Simulation summary

With PBEsol, we obtain for YSbO4 in Cmmm a directional harmonic mean hole mass ⟨1/m_h*⟩⁻¹ of 1.925 m_0, a Voigt–Reuss–Hill shear modulus of 76.60 GPa, a modulus of elasticity (Hill average) of 199.6 GPa, a Poisson's ratio ν_H in the Hill approximation of 0.303 and a longitudinal wave velocity of the polycrystalline aggregate of 6.879 km s⁻¹. Calculations on Mg2CdZnTe4 in R3m with r2SCAN yield a directional harmonic mean hole mass ⟨1/m_h*⟩⁻¹ of 0.350 m_0. With r2SCAN, we obtain for Fe3Ti2Si in P-3m1 a directional harmonic mean hole mass ⟨1/m_h*⟩⁻¹ of 0.553 m_0, a Voigt–Reuss–Hill shear modulus of 153.4 GPa, a modulus of elasticity (Hill average) of 377.6 GPa, a highest Γ-point phonon frequency of the simulation cell of 340.9 cm⁻¹, an E_mix (ref. FeSi and FeTi, both Pm-3m) of -169.0 meV atom⁻¹ and a Poisson's ratio ν_H in the Hill approximation of 0.231. Calculations on Ca2TiO4 in Pbam with r2SCAN yield a directional harmonic mean hole mass ⟨1/m_h*⟩⁻¹ of 1.292 m_0. With r2SCAN, we obtain for Li2LaScTe4 in P2/m a directional harmonic mean hole mass ⟨1/m_h*⟩⁻¹ of 0.516 m_0. Calculations on AcHgO6I in P312 with PBEsol yield a directional harmonic mean hole mass ⟨1/m_h*⟩⁻¹ of 4.303 m_0, a Voigt–Reuss–Hill shear modulus of 32.06 GPa, a modulus of elasticity (Hill average) of 87.65 GPa, a c11 of 177.8 GPa and a c12 of 124.0 GPa. Calculations on CdSb2 in P43212 with r2SCAN+D3(BJ) yield a directional harmonic mean hole mass ⟨1/m_h*⟩⁻¹ of 0.393 m_0. With SCAN+rVV10, we obtain for LiMgP in R-3m a directional harmonic mean hole mass ⟨1/m_h*⟩⁻¹ of 0.468 m_0. With LDA, we obtain for CsRbNaIrCl6 in F-43m a directional harmonic mean hole mass ⟨1/m_h*⟩⁻¹ of 2.394 m_0. With r2SCAN, we obtain for Cs2PoBr2Cl4 in I4/mmm a directional harmonic mean hole mass ⟨1/m_h*⟩⁻¹ of 1.727 m_0, a highest Γ-point phonon frequency of the simulation cell of 270.3 cm⁻¹ and an E_mix (ref. Cs2PoBr6 and Cs2PoCl6, both Fm-3m) of 2.858 meV atom⁻¹. With BEEF-vdW, we obtain for TeAsCl in P3m1 a directional harmonic mean hole mass ⟨1/m_h*⟩⁻¹ of 0.960 m_0, a Voigt–Reuss–Hill shear modulus of 11.84 GPa, a modulus of elasticity (Hill average) of 28.82 GPa, a c11 of 64.46 GPa and a c12 of 14.03 GPa. Calculations on LaSi2NbO8 in I-4m2 with r2SCAN (remark: doubtful) yield a directional harmonic mean hole mass ⟨1/m_h*⟩⁻¹ of 1.282 m_0. Calculations on HfTiN2S in I4mm with r2SCAN yield a directional harmonic mean hole mass ⟨1/m_h*⟩⁻¹ of 0.589 m_0. Calculations on SrCa2O3 in Immm with PBEsol yield a directional harmonic mean hole mass ⟨1/m_h*⟩⁻¹ of 1.177 m_0, a Voigt–Reuss–Hill shear modulus of 26.93 GPa, a modulus of elasticity (Hill average) of 73.28 GPa, a Poisson's ratio ν_H in the Hill approximation of 0.360 and a longitudinal wave velocity of the polycrystalline aggregate of 5.662 km s⁻¹. Calculations on ordered Mg0.5Hg0.5S in P-4m2 with LDA (VWN) yield a directional harmonic mean hole mass ⟨1/m_h*⟩⁻¹ of 0.315 m_0. Calculations on magnesium silicon arsenide (MgSiAs2) in Pna21 with PBEsol yield a directional harmonic mean hole mass ⟨1/m_h*⟩⁻¹ of 0.288 m_0, a Voigt–Reuss–Hill shear modulus of 26.59 GPa, a modulus of elasticity (Hill average) of 69.79 GPa, a Poisson's ratio ν_H in the Hill approximation of 0.312 and a longitudinal wave velocity of the polycrystalline aggregate of 5.210 km s⁻¹.